According to LAK on r2SCAN geometries, an O atom (bonded to 2 In and 1 Ga; 3.60 Å from the defect) at interstitial H (charge -1; as a hydroxyl; nearest metals Ga at 2.4 Å, Ga at 2.5 Å, Ga at 2.7 Å, In at 2.8 Å and Ga at 2.9 Å) in amorphous InGaZnO4 (remark: such values missed their lab check; a learned potential made the glass; it may ionize in a larger cell; metals trap two of the electrons, and in HSE06 such forms are almost never as stable as charge +1; the sign means little, as η is near 1) has a ¹⁷O NMR quadrupolar coupling parameter C_Q of 4.12 MHz.